Crystal	Space group	Case	Theory	Remark	Result	measured
TiMo3Ga2C2	P3m1	-	HSE06	-	N(E) within ~0.2 eV of E_F 0.307 states/eV per atom	-
AuInTe4	C2/m, No. 12	+1.5% (001) biaxial strain	r2SCAN	-	N(E) within ~0.2 eV of E_F 0.293 states/eV per atom; energy difference ΔE with respect to the unstrained lattice 1.925 meV per atom; average in-plane stress (tensile positive) 0.720 GPa	-
ScNiCu	Imma	-	HSE06	-	N(E) within ~0.2 eV of E_F 0.432 states/eV per atom	-
Ta3In	P4/mmm, No. 123	-	PBEsol	-	N(E) within ~0.2 eV of E_F 0.542 states/eV per atom; mean magnitude of the group velocity on the Fermi surface 3.870 10⁵ m/s; G_Hill 80.22 GPa; modulus of elasticity (Hill average) 208.0 GPa; elastic stiffness constant C11 256.3 GPa; elastic stiffness constant C12 152.8 GPa	-
VPt3	Pm-3m, No. 221	+1.5% uniaxial deformation along [001]	GAM	-	N(E) within ~0.2 eV of E_F 1.239 states/eV per atom; spin polarisation near the Fermi level 75.33 %; highest spin magnetic moment among all atomic sites 1.602 μB; energy difference ΔE with respect to the unstrained lattice 1.911 meV per atom; σ_uniaxial (tensile > 0) 2.889 GPa	unstrained VPt3 (phase not stated): ordered moment = 1 μB (for V, 1.7 K, atomically ordered)
Zr3CN2	Immm, No. 71	-	HSE06	-	N(E) within ~0.2 eV of E_F 0.233 states/eV per atom	-
SrAg2Ga	R-3m, No. 166	-0.8% uniaxial deformation along [1-100]	BLYP	-	N(E) within ~0.2 eV of E_F 0.518 states/eV per atom; mean magnitude of the group velocity on the Fermi surface 6.515 10⁵ m/s	-
TiGaAl	P4/nmm, No. 129	-	HSE06	-	N(E) within ~0.2 eV of E_F 0.412 states/eV per atom	-
MgCd2SnO4	R3m, No. 160	at the lattice parameters of MgCd2ZnO4	LDA	-	N(E) within ~0.2 eV of E_F 0.169 states/eV per atom	-
SrGaB2O6	R-3, No. 148	ε_biax = +1% in the (0001) plane, all other strains zero	HSE06	-	N(E) within ~0.2 eV of E_F 0.587 states/eV per atom; energy difference ΔE with respect to the unstrained lattice 2.241 meV per atom; average in-plane stress (tensile positive) 2.930 GPa	-
Zr6NiGa2	P-62m	-	HSE12s	doubtful: the k-mesh, or the interpolation on it, may be too coarse	N(E) within ~0.2 eV of E_F 0.943 states/eV per atom	-
Si5CGe4	I-4m2	at 6 GPa	PBEsol	-	N(E) within ~0.2 eV of E_F 0.095 states/eV per atom	-
BaCuSn3	I4mm	+1% biaxial strain in the (100) plane	HSE06	-	N(E) within ~0.2 eV of E_F 0.224 states/eV per atom; energy difference ΔE with respect to the unstrained lattice -3.218 meV per atom; average in-plane stress (tensile positive) -0.370 GPa	-
AlYSn2	I4/mmm, No. 139	at the lattice parameters of MgYSn2	r2SCAN	-	N(E) within ~0.2 eV of E_F 0.407 states/eV per atom; mean magnitude of the group velocity on the Fermi surface 8.161 10⁵ m/s; direction-averaged ω_p 5.741 eV; intraband plasma frequency ω_p (E ∥ ab) 6.164 eV; Drude plasma frequency for light polarized along c 4.786 eV; product of resistivity and electron mean free path, averaged over directions 14.31 10⁻¹⁶ Ω m²	-
Ti3Ge	Pm-3n, No. 223	-	AM05	-	N(E) within ~0.2 eV of E_F 1.539 states/eV per atom	-
HfMoN	P4/nmm, No. 129	-	OFR2	-	N(E) within ~0.2 eV of E_F 0.386 states/eV per atom	-
CoPtAl5	Cm, No. 8	-	PBEsol	-	N(E) within ~0.2 eV of E_F 0.407 states/eV per atom; G_Hill 54.87 GPa; modulus of elasticity (Hill average) 143.7 GPa; Poisson's ratio (Voigt–Reuss–Hill average) 0.310; polycrystalline P-wave velocity 5.538 km s⁻¹; polycrystalline shear wave velocity 2.909 km s⁻¹	-
Ti3In2Al	P4/mmm, No. 123	at the lattice parameters of Sc3In2Al	rMS-RPBEl	-	N(E) within ~0.2 eV of E_F 1.030 states/eV per atom	-
Sr2Zn4AlInSi2	C2, No. 5	-	r2SCAN+SOC	-	N(E) within ~0.2 eV of E_F 0.211 states/eV per atom	-
CaAuGaAl2	I4mm, No. 107	-	HSE06	-	N(E) within ~0.2 eV of E_F 0.306 states/eV per atom	-
InGa4P2Sb3	R3m, No. 160	-	r2SCAN+SOC	-	N(E) within ~0.2 eV of E_F 0.018 states/eV per atom	-
HfZr2TiN4	Pmm2, No. 25	-	PBEsol	-	N(E) within ~0.2 eV of E_F 0.357 states/eV per atom; G_Hill 169.2 GPa; modulus of elasticity (Hill average) 421.2 GPa; Poisson's ratio (Voigt–Reuss–Hill average) 0.244; polycrystalline P-wave velocity 7.600 km s⁻¹; polycrystalline shear wave velocity 4.420 km s⁻¹	-
ZrPtIn5	P4/mmm, No. 123	-	r2SCAN+SOC	-	N(E) within ~0.2 eV of E_F 0.399 states/eV per atom	-
MnZn5	Cmmm	-	PBEsol	-	N(E) within ~0.2 eV of E_F 0.420 states/eV per atom; spin polarisation near the Fermi level -30.85 %; G_Hill 51.91 GPa; modulus of elasticity (Hill average) 134.1 GPa; highest spin magnetic moment among all atomic sites 2.739 μB; Poisson's ratio (Voigt–Reuss–Hill average) 0.292	-